diamond cubic Si, substitutional chlorine impurity, charge +2, spin 1/2, about C2v symmetry, nucleus: Cl with 2 Si at 2.39 to 2.47 Å, part of the defect, 2.97 Å from the atom with the most spin / HSE06 (remark: the isotropic part lacks core polarization; in a test radical the isotropic part was over 25% off the all-electron value) / isotropic part of the ³⁵Cl hyperfine interaction: 253 MHz / A_aniso(³⁵Cl) (A∥ = A_iso + 2A_aniso): -0.66 MHz
surface reaction CHC(O)O* + O* ⟶ CC(O)O* + OH* on the Mo(321) slab / RPBE//rev-vdW-DF2 (remark: not checked against measurements) / Δ_rE for separately adsorbed species: 0.19 eV
amorphous InGaZnO4, O atom (bonded to 3 In and 1 Ga; to 2 In and 1 Ga without the defect; 3.28 Å from the defect) at interstitial H (charge -1; as a hydroxyl; nearest metals Ga at 2.4 Å, In at 2.5 Å, In at 2.7 Å, In at 2.9 Å and In at 3.1 Å) / HSE06 on r2SCAN geometries (remark: such values missed their lab check; a learned potential made the glass; metals trap two of the electrons, and in HSE06 such forms are almost never as stable as charge +1; includes a lasting rearrangement of the glass) / ¹⁷O C_Q: -2.44 MHz
orthorhombic LuPd2Ge (space group #62), r2SCAN-optimized geometry, lattice parameters a > b > c / PBEsol / (ρ₀λ)_a, constant mean free path: 40.1 ×10⁻¹⁶ Ω m² / product of bulk resistivity and electron mean free path for current along b, with constant mean free path: 21.4 ×10⁻¹⁶ Ω m² / ρλ along the c axis at constant λ: 42.9 ×10⁻¹⁶ Ω m² / ρ×λ figure of merit (constant mean free path, from the isotropic average of the conductivity tensor): 31.6 ×10⁻¹⁶ Ω m²
β-Si3N4(0001) with 6.0 NH2 and 6.0 NH per nm², band of the wag of NH2 bonded to Hf and Si (the 3rd highest in wavenumber of 3 such; one mode per cell) at the reacting site before the step N-HfCl3* + NH3 → N-HfCl2(NH2)* + HCl (earlier: HfCl4 binds at N-H and loses Cl as HCl), 1.5 nm² cell / PBEsol (remark: not checked against measurements; less sure, as it couples to atoms that were held; rough, from few k-points) / absolute IR intensity A per cell (E ∥ surface, both directions summed): 150 km/mol
HF bound to hydroxylated monoclinic HfO2(-111), areal OH densities: terminal 2.3/nm², bridging 2.3/nm², coverage 0.76 per nm², reacted: split into F (on Hf) and H (on O), 1 F-H bond opened / rev-vdW-DF2//r2SCAN+rVV10 (remark: not checked against measurements; other products may be lower) / reaction energy for chemisorption from the gas, with reaction at the surface (negative = exothermic): -1.64 eV
amorphous SiO2 with 4.1 OH per nm², reaction OH* + BuPO3H2 → O2P(OH)Bu* + H2O (BuPO3H2 = butylphosphonic acid), 1.45 nm² cell, gas at 10 Pa / transition-state theory on HSE06-D3(BJ)//r2SCAN+rVV10 (remark: r2SCAN+rVV10 missed its lab check on sticking probabilities; one patch of a glass that a learned potential made; the slab has a lower form) / log10 of the net rate per site in s⁻¹ at 150 °C, ignoring competing reactions: -0.6 / log10 of the net rate per site in s⁻¹ at 250 °C, ignoring competing reactions: 1.0 / log10 of the net rate per site in s⁻¹ at 350 °C, ignoring competing reactions: 0.2 / log10 of the net rate per site in s⁻¹ at 450 °C, ignoring competing reactions: -0.4
gas-phase reaction CoCp(CO) + Si(OH)2(OSiH3)2 → CoH(OSi(OH)(OSiH3)2)Cp(CO), second reactant: a molecular model of a geminal silanol; surface modeled: silica / r2SCAN-D4//ωB97X-D3(BJ) (remark: not checked against measurements) / Δ_rH(298 K): -30.9 kJ/mol
monoclinic ZrO2 (space group P21/c), As on Zr's site, charge -2, spin 1/2, about C1 symmetry, nucleus: O with 3 Zr at 2.06 to 2.17 Å, 3.34 Å from the atom with the most spin / HSE06 (remark: this charge is never the stable one; the sign means little, as η is near 1) / ¹⁷O NQCC: -0.71 MHz / nuclear quadrupole coupling asymmetry η: 0.95
cyclo[CH(SiI2)CHCHCHCH]* ⟶ cyclo[CH(SiI)CHCHCHCH]* + I* on CoSi2(111) with Si termination / r2SCAN+rVV10//rev-vdW-DF2 (remark: not checked against measurements) / Δ_rE for separately adsorbed species: -0.39 eV
cubic Al (space group #225), free-standing 1.15 nm thick (111) film, thickness: 5 atomic layers, adsorbate: Cl (ordered, top side only), coverage: 7.3 atoms/nm² / r2SCAN / relaxed d_1,2 (top layer = 1): 2.307 angstrom / relaxed d_2,3 (top layer = 1): 2.313 angstrom / relaxed d_3,4 (top layer = 1): 2.303 angstrom
first transition state in the aqueous cleavage of the Si-N bond of Si(NH2)2F-NHSiH3 (a cluster model of silicon nitride) by acid hydrolysis with H3O⁺, 2 further explicit waters, etchant at 1 mol/L, associative path; at this point: Si-O forms / B3LYP-D4/C-PCM / Si–N(leaving group) distance: 1.687 angstrom / imaginary frequency magnitude: 75 cm^-1 / forming Si–O bond distance: 2.909 angstrom / angle between the incoming and leaving groups at the reaction center: 76 deg
tetragonal CaCo2Si2 (space group #139) / RPBE + Boltzmann transport (remark: the same calculation in r2SCAN missed its lab check) / phonon-limited electrical resistivity along a at 373 K: 19.7 μΩ cm / electrical resistivity due to phonon scattering at 373 K, current along c: 12.8 μΩ cm / direction-averaged phonon-limited resistivity at 373 K: 16.7 μΩ cm
AlHF2 adsorbed on the Al/Ir termination of IrAl(110) / rev-vdW-DF2 (remark: a bond is so stretched that an adsorbate may be little more than its pieces) / change in zero-point vibrational energy (ZPVE) upon adsorption: 0.04 eV / adsorbate net charge from Bader charge analysis: 0.29 e / work function change upon adsorption at one adsorbate per 1.02 nm²: 0.48 eV / highest harmonic vibrational frequency of the adsorbate: 1954 cm^-1
pair of neutral Mn and Re atoms in vacuum, lowest state found, referenced to the free atoms / scalar-relativistic MP2 (remark: not checked against measurements; lacks spin-orbit coupling, which matters here) / interatomic potential at 1.1 Å: 73.15 eV
reaction RhCp(CO)* → Rh(CO)* + (Cp)* on Si-terminated MnP-type RhSi(011) (axes b < a < c) / optB88-vdW//rev-vdW-DF2 (remark: this method puts whole depositions too far uphill) / Δ_rE for separately adsorbed species: 0.19 eV
Σ17(530) symmetric tilt grain boundary with rotation axis [001] in bcc tantalum / RPBE (remark: the same calculation in r2SCAN missed its lab check) / GB energy: 1.324 J/m2
rock-salt TiN(001) / bcc Mo(110) junction, lower crystal first, 5:7 ratio of surface cells, max. strain 2.6%, 9° between close-packed directions of adjacent crystals / PBEsol (remark: the same calculation in r2SCAN missed its lab check; an idealized interface) / W_adh for TiN (bottom)/Mo (top): 2.91 J/m2
hydrogenated amorphous silicon carbon nitride (SiCN:H) with 39 at.% H (model composition Si36N22C28H54), reaction Si-N + H2O → Si-OH + H-N of one molecule with one Si-N bond, at one 1.77 Å bond picked as typical, with the attacked Si bonded to 1 N and 3 C, and the leaving N to 3 Si at angles of 113° and 119° to the bond, with the molecule beside it, before it reacts / r2SCAN+rVV10 (remark: the glass is a bond-switching model) / Bader charge on the attacked Si atom: 2.87 e / q_Bader(leaving N): -2.33 e / net Bader charge on the reacting molecule's O: -1.25 e / Bader charge of the transferred hydrogen: 0.61 e
orthorhombic RbHg2 (space group #74), relaxed using the r2SCAN functional, a the shortest axis and c the longest / r2SCAN+SOC / specific Sharvin conductance, (001) plane: 0.279 ×10¹⁵ S/m² / specific Sharvin conductance, (100) plane: 0.337 ×10¹⁵ S/m² / specific Sharvin conductance, (010) plane: 0.353 ×10¹⁵ S/m² / specific Sharvin conductance, (110) plane: 0.338 ×10¹⁵ S/m² / specific Sharvin conductance, (101) plane: 0.315 ×10¹⁵ S/m² / specific Sharvin conductance, (011) plane: 0.311 ×10¹⁵ S/m²
cubic GaAs (space group #216), interstitial Na at the coherent twin boundary on (111), rotation twin, q = +1 / r2SCAN (VASP) (remark: not checked against measurements; uncertain by about 0.005 eV from the potential step across the fault) / minimum segregation energy over sites in the planar fault, for the side of the polar fault on which the defect has the lower energy, negative if bound to the fault: -0.434 eV
interstitial H in amorphous In-Ga oxide (In:Ga = 1:2), charge -1, with H bonded to Ga at 1.57 Å, and 2.39 Å from the nearest O / r2SCAN (remark: a learned potential made the glass; this method's wavenumbers just missed their lab check) / top harmonic frequency among the H vibrations: 1912 cm^-1 / net atomic charge of H from Bader analysis: -0.45 e
wurtzite GaN alloyed with Be and Sn at 16.7% and 16.7% of the cation sites, respectively, cell relaxed to zero stress, single Ga32Be8Sn8N48 SQS, all units switched together via the layered hexagonal phase / LDA (remark: not checked against measurements) / polarization reversal barrier: 397.5 meV per formula unit / ΔE(reversed − initial), same dopant site occupancy: 0.8 meV per formula unit / spontaneous polarization P_s (half the switched charge along c): 136.2 μC/cm2
rutile TiO2 with 4 Ga for Ti and 4 Sb for Ti in 8 formula units, lowest arrangement found, stress-free, space group P-421m / HSE06 on r2SCAN+rVV10 geometries (remark: not checked against measurements) / theoretical VBM–CBM gap: 3.05 eV
wurtzite AlN:Zr with 6.25% cation-site substitution and 2.08% of cation sites vacant for charge compensation, (0001) film, +3% biaxial strain, one Al44Zr3N48 SQS / r2SCAN+rVV10 / density: 3.346 g/cc / effective frequency of polar phonons polarised perpendicular to c: 608 cm^-1 / effective polar phonon frequency along the c axis: 495 cm^-1
dissociative electron attachment to gas-phase IrHCl3 yielding Cl⁻ and IrHCl2 / r2SCAN-D4//ωB97X-D3(BJ) (remark: not checked against measurements) / 0 K thermochemical threshold energy: -1.01 eV
GaN/SiO2 heterostructure formed on the polar surfaces of GaN, Ga atom (bonded to 4 N at 1.95 Å; 5.9 Å into the GaN from the interface at the Ga face (0001) of GaN) in a stack / PBEsol ΔSCF on HSE06 geometries (remark: atoms' shifts narrowly missed their lab check; one small model of the interface) / Ga 2p core-level shift with respect to the mean binding energy in the GaN interior: 0.00 eV / initial-state (IS) term of the Ga 2p core-level shift (CLS) with the mean line inside the GaN set to zero: 0.00 eV / final-state contribution to the Ga 2p core-level shift relative to the mean line inside the GaN: 0.00 eV
hydrogen-terminated silicon (100) (2×1, one hydrogen per dimer atom) compared to amorphous SiO2 with 4.1 OH groups per square nanometer, initial uptake of tricarbonyl(trimethylenemethane)ruthenium after the inhibitor butylphosphonic acid (100 Pa; a full layer wherever it stays), precursor partial pressure 10 Pa / transition-state theory on optB88-vdW//r2SCAN+rVV10 (no better than guessing on published processes) (remark: r2SCAN+rVV10 missed its lab check on sticking probabilities; first steps on ideal surfaces, not a film's selectivity; one patch of a glass that a learned potential made; the reference surface relaxed to a lower form; the slab has a lower form; this approach missed its lab check on selectivity; uptake on H-terminated Si is rough; uptake on SiO2 may be too high) / log10 of the ratio of the uptake rate on H-terminated Si to that on SiO2 at 150 °C: -42.6 / log10 of the ratio of the uptake rate on H-terminated Si to that on SiO2 at 250 °C: -34.0 / log10 of the ratio of the uptake rate on H-terminated Si to that on SiO2 at 350 °C: -28.1
gas-phase decomposition of the Rh(OAc)2⁻ anion to OAc⁻ and neutral Rh(OAc) / ωB97M-V//ωB97X-D3(BJ) (remark: not checked against measurements) / dissociation energy at 0 K: 2.51 eV
Ag (fcc) Σ=3 asymmetric tilt boundary, GB planes (55-1)/(117), rotation axis [1-10] / r2SCAN (remark: not checked against measurements; a lower structure may exist) / ideal work of separation referenced to relaxed pristine surfaces: 1.82 J/m2
pair of neutral Cd and Hf atoms in vacuum, energy: CM frame, scattering: classical, potential: repulsive part, state: lowest found / scalar-relativistic MP2 (remark: not checked against measurements) / diffusion cross-section Q⁽¹⁾ at E = 100 eV: 5.24 Å² / diffusion cross-section Q⁽¹⁾ at E = 300 eV: 3.38 Å²
(100) surface of HfF4, reaction Hf* + 4 F* + 3 Zn(C2H5)2(g) → Hf vacancy + HfF(C2H5)3(g) + 3 ZnF(C2H5)(g) at a top Hf atom (originally bonded to 6 F), 1.52 nm² slab cell / HSE06-D3(BJ)//r2SCAN+rVV10 (remark: r2SCAN+rVV10 missed its lab check on which materials etch) / overall reaction energy per atom removed: 6.71 eV